DFT results

crystal	case	method	remark	result
CoCp2 adsorbed on bare NiSi(010), in the setting Pnma, whose b is the shortest axis	coverage 0.89 per nm², intact	r2SCAN+rVV10	partly dissociated, with a bond stretched by over 18%; the thin slab distorts; the surface is metastable, as it has a lower form	deformation energy of the surface 0.24 eV; deformation energy of the adsorbate 2.63 eV; interaction energy of the deformed adsorbate and surface -4.61 eV; nonlocal dispersion term of the adsorption energy -0.55 eV
HCOOH adsorbed on bare monoclinic ZrO2(-111)	coverage 0.75 per nm², intact	r2SCAN+rVV10	at best metastable, as a reacted form is lower in r2SCAN+rVV10	deformation energy of the surface 1.17 eV; deformation energy of the adsorbate 2.34 eV; interaction energy of the deformed adsorbate and surface -5.05 eV; nonlocal dispersion term of the adsorption energy -0.27 eV; zero-point energy change on adsorption 0.09 eV; highest harmonic wavenumber of the adsorbate 3746 cm-1
TaF$_{5}$ on hydroxylated α-cristobalite SiO$_{2}$(101) with 4.9 Q3 silanols per nm²	coverage 0.61 per nm², intact	r2SCAN+rVV10	-	deformation energy of the surface 0.26 eV; deformation energy of the adsorbate 0.45 eV; interaction energy of the deformed adsorbate and surface -2.07 eV; nonlocal dispersion term of the adsorption energy -0.22 eV; zero-point energy change on adsorption 0.02 eV; highest harmonic wavenumber of the adsorbate 746 cm-1
In(CH3)3 adsorbed on the clean InP(110) surface	coverage 0.68 per nm², intact	r2SCAN+rVV10	partly dissociated, with a bond stretched by over 18%; at best metastable, as a reacted form is lower in r2SCAN+rVV10	deformation energy of the surface 0.57 eV; deformation energy of the adsorbate 2.28 eV; interaction energy of the deformed adsorbate and surface -4.36 eV; nonlocal dispersion term of the adsorption energy -0.38 eV
SiHCl$_{3}$ on β-Si$_{3}$N$_{4}$(0001) with 6.0 F and 6.0 NH per nm²	coverage 0.67 per nm², intact	r2SCAN+rVV10	-	deformation energy of the surface 0.01 eV; deformation energy of the adsorbate 0.00 eV; interaction energy of the deformed adsorbate and surface -0.46 eV; nonlocal dispersion term of the adsorption energy -0.31 eV; zero-point energy change on adsorption 0.03 eV; highest harmonic wavenumber of the adsorbate 2384 cm-1
C2H2 adsorbed on bare Rh(111)	coverage 1.01 per nm², intact	r2SCAN+rVV10	-	deformation energy of the surface 0.17 eV; deformation energy of the adsorbate 2.85 eV; interaction energy of the deformed adsorbate and surface -6.12 eV; nonlocal dispersion term of the adsorption energy -0.28 eV; zero-point energy change on adsorption 0.07 eV; highest harmonic wavenumber of the adsorbate 3097 cm-1
TiCl$_{4}$ adsorbed on a bare ZrN(100) slab	coverage 0.73 per nm², intact	r2SCAN+rVV10	-	deformation energy of the surface 0.73 eV; deformation energy of the adsorbate 3.72 eV; interaction energy of the deformed adsorbate and surface -10.38 eV; nonlocal dispersion term of the adsorption energy -0.61 eV; zero-point energy change on adsorption 0.02 eV; highest harmonic wavenumber of the adsorbate 521 cm-1
SiH$_{3}$Cl adsorbed on a bare RuAl(110) slab	coverage 1.00 per nm², intact	r2SCAN+rVV10	at best metastable, as a reacted form is lower in r2SCAN+rVV10	deformation energy of the surface 0.05 eV; deformation energy of the adsorbate 0.02 eV; interaction energy of the deformed adsorbate and surface -0.68 eV; nonlocal dispersion term of the adsorption energy -0.27 eV; zero-point energy change on adsorption 0.01 eV; highest harmonic wavenumber of the adsorbate 2259 cm-1
SiMe3(OH) adsorbed on bare Ir(111)	coverage 0.98 per nm², intact	r2SCAN+rVV10	-	deformation energy of the surface 0.04 eV; deformation energy of the adsorbate 0.09 eV; interaction energy of the deformed adsorbate and surface -1.14 eV; nonlocal dispersion term of the adsorption energy -0.50 eV
InCl$_{3}$ on bare C-type (bixbyite) In$_{2}$O$_{3}$(111)	coverage 0.56 per nm², intact	r2SCAN+rVV10	-	deformation energy of the surface 0.43 eV; deformation energy of the adsorbate 0.70 eV; interaction energy of the deformed adsorbate and surface -3.92 eV; nonlocal dispersion term of the adsorption energy -0.40 eV; zero-point energy change on adsorption 0.02 eV; highest harmonic wavenumber of the adsorbate 384 cm-1
B2H6 adsorbed on Si0.5Ge0.5(100)-(2×1), with one H on each dimer atom	coverage 0.82 per nm², intact	r2SCAN+rVV10	one random arrangement of the alloy	deformation energy of the surface 0.00 eV; deformation energy of the adsorbate 0.00 eV; interaction energy of the deformed adsorbate and surface -0.20 eV; nonlocal dispersion term of the adsorption energy -0.15 eV
GeH$_{4}$ on clean Cu(111)	coverage 1.14 per nm², intact	r2SCAN+rVV10	at best metastable, as a reacted form is lower in r2SCAN+rVV10	deformation energy of the surface 0.02 eV; deformation energy of the adsorbate 0.04 eV; interaction energy of the deformed adsorbate and surface -0.43 eV; nonlocal dispersion term of the adsorption energy -0.22 eV; zero-point energy change on adsorption -0.01 eV; highest harmonic wavenumber of the adsorbate 2144 cm-1
CF$_{2}$ precursor or reactant on a fluorinated α-Al$_{2}$O$_{3}$(0001) surface with 15.3 bridging fluorine atoms per nm²	coverage 0.73 per nm², intact	r2SCAN+rVV10	-	deformation energy of the surface 0.00 eV; deformation energy of the adsorbate 0.00 eV; interaction energy of the deformed adsorbate and surface -0.18 eV; nonlocal dispersion term of the adsorption energy -0.12 eV; zero-point energy change on adsorption 0.02 eV; highest harmonic wavenumber of the adsorbate 1210 cm-1
HfCl$_{4}$ on the SrO-terminated, hydroxylated tetragonal SrTiO$_{3}$(001) surface (3.3 nm⁻² OH bridging two Sr atoms, 3.3 nm⁻² lattice OH)	coverage 0.83 per nm², intact	r2SCAN+rVV10	the real surface's reconstruction is left out; the surface is metastable, as it has a lower form; a bond of the surface opens	deformation energy of the surface 2.34 eV; deformation energy of the adsorbate 2.49 eV; interaction energy of the deformed adsorbate and surface -9.03 eV; nonlocal dispersion term of the adsorption energy -0.58 eV; zero-point energy change on adsorption 0.03 eV; highest harmonic wavenumber of the adsorbate 317 cm-1
SiMe3Cl adsorbed on bare monoclinic HfO2(001)	coverage 0.95 per nm², intact	r2SCAN+rVV10	the surface is metastable, as it has a lower form; at best metastable, as a reacted form is lower in r2SCAN+rVV10; a bond of the surface opens	deformation energy of the surface 0.29 eV; deformation energy of the adsorbate 0.14 eV; interaction energy of the deformed adsorbate and surface -1.82 eV; nonlocal dispersion term of the adsorption energy -0.41 eV
CH4 adsorbed on 4H-SiC(0001), with one H on each top Si atom	coverage 1.02 per nm², intact	r2SCAN+rVV10	-	deformation energy of the surface 0.00 eV; deformation energy of the adsorbate 0.00 eV; interaction energy of the deformed adsorbate and surface -0.09 eV; nonlocal dispersion term of the adsorption energy -0.07 eV; zero-point energy change on adsorption 0.02 eV; highest harmonic wavenumber of the adsorbate 3146 cm-1